DFT results

crystal; symmetry; functional; surface energy per unit area [J/m2]; experiment
C(110) surface; Fd3̄m; r²SCAN+rVV10; 5.29; C (diamond, Fd-3m): surface energy = 5 J/m² (freshly cleaved, rounded value)